Computed values

With DFT-PBEsol, we obtain for Sb substituting for Si at the coincidence interface of B20 CoSi(001) with Ta-terminated WC-type TaN(0001) (1 solute per 1.54 nm², 8:21 surface unit cell match, twist angle 0°, TaN strain -0.5% and -1.5%) (remark: the same calculation in r2SCAN missed its lab check; an idealized interface, with no sites tried inside the TaN; the interface was relaxed in a higher electronic state; the conductor would break within itself first) a solute-induced change in the work of separation per solute atom in the Rice-Wang model, solute on the CoSi side after fracture (negative = embrittling) of -1.70 eV. With ωB97M-V//ωB97X-D3(BJ), we obtain for the gas-phase dissociation AlH(NEtMe)⁻ → AlH + NEtMe⁻ (remark: not checked against measurements) a dissociation energy D_0 of 2.85 eV. With HISS, we obtain for a substitutional Os impurity at the Si site ($\mathrm{Os_{Si}}$) in quartz (SiO$_{2}$) in No. 154 (total magnetic moment 2 μB for q = +2 and 1 μB for q = +1) (remark: the spin is unsure; this method missed its lab check) a (+2/+1) level relative to the valence band maximum of 1.32 eV and a (+2/+1) level's depth below the conduction band minimum of 7.65 eV. Calculations on the gas-phase dissociative electron attachment e⁻ + AlH2Me → AlHMe⁻ + H with PBE0-D3(BJ)//ωB97X-D3(BJ) (remark: not checked against measurements) yield a 0 K thermochemical threshold energy of 2.56 eV. With DFT (LDA), we obtain for a 4-layer stack of InSe in AbbA BccB CaaC AccA stacking (sites lettered from the bottom, anions in capitals) (remark: not checked against measurements; the LDA lacks long-range dispersion) a layer-layer binding energy per vdW interface of 10.08 meV/Å². With dielectric-dependent r2SCAN hybrid on r2SCAN geometries, we obtain for the screw-oriented perfect dislocation in CdTe in No. 216 (Burgers vector 1/2⟨110⟩, line along ⟨110⟩, core structure: shuffle set, in the middle of a six-membered ring, dipole array with cores 23 Å apart) (remark: the same calculation in HSE06 missed its lab check) a HOMO position above bulk E$_{v}$, bulk bandgap 1.82 eV of 0.13 eV and a lowest empty electronic level referenced to the bulk E$_{v}$ (E$_{g}$,bulk = 1.82 eV) of 1.70 eV. Calculations on the reaction Rh(acac)* + H* → Rh* + Hacac* on Rh(211) (Hacac: acetylacetone (enol), acac: acetylacetonate) with RPBE//rev-vdW-DF2 (remark: the saddle is only one stage's, and another may be higher; DFT didn't follow the whole path) yield a barrier height from the separately adsorbed reactants of 1.08 eV. With RPBE on rescaled r2SCAN geometries, we obtain for an unsupported (111) film with a thickness of 3.01 nm, made of RuAl in No. 221 (35 atomic planes, both outermost planes Al, [1$\bar{2}$1] transport at 300 K) (remark: not checked against measurements) a ballistic conductance per width G/W at -0.2 eV relative to the Fermi level of 39.0 G₀/nm, a ballistic conductance per width G/W at -0.1 eV relative to the Fermi level of 35.3 G₀/nm, a ballistic conductance per width G/W at +0.1 eV relative to the Fermi level of 31.6 G₀/nm and a ballistic conductance per width G/W at +0.2 eV relative to the Fermi level of 27.2 G₀/nm. Calculations on gaseous GaMe(NMe3) (name: methyl(trimethylamine)gallium) with ωB97M-V//ωB97X-D3(BJ) yield a cation relaxation energy (E$_{relaxed}$ − E$_{neutral}$ geometry) of -0.54 eV. With r2SCAN+rVV10, we obtain for Ir_4 cluster adsorbed on Ru(0001) (lowest-energy structure found, unreacted with the surface) (remark: this method missed its lab check; a larger cell may hold a lower, longer shape) a binding energy per atom relative to isolated adatoms (positive = bound) of 0.45 eV, an energy to remove one atom from the cluster as an isolated adatom of 0.70 eV, an E/atom above the bulk metal of 0.99 eV, an E$_{b}$/n relative to isolated gas-phase atoms (positive = bound) of 6.58 eV and a fragmentation energy into adsorbed clusters of 2 and 2 atoms of 0.98 eV. Calculations on the gas-phase dissociative ionization e⁻ + Mo(NtBu)F → MoF + NtBu⁺ (rearranged) + 2 e⁻ with r2SCAN-D4//ωB97X-D3(BJ) (remark: not checked against measurements) yield a 0 K thermochemical threshold energy of 10.61 eV. With DD-PBE0 on HSE06 geometries, we obtain for a Sn–Zn defect pair ($\mathrm{Sn_{In}}$–$\mathrm{Zn_{Ga}}$) in InGaZnO$_{4}$ in No. 10 (Ga and Zn ordered in rows, charge +1, spin 1/2, on the In site with 6 O at a mean 2.19 Å, about Cs symmetry, nucleus: O with 3 Zn at 1.97 to 1.98 Å and 1 Ga at 2.00 Å, 2.61 Å from the atom with the most spin) an a$_{iso}$(¹⁷O) of -11.2 MHz, an axial component of the ¹⁷O hyperfine tensor, (A∥ − A$_{iso}$)/2 of -14.3 MHz, an oxygen-17 quadrupole coupling constant (QCC) of -1.98 MHz and a Voronoi atomic spin population ρ of 0.080 electrons.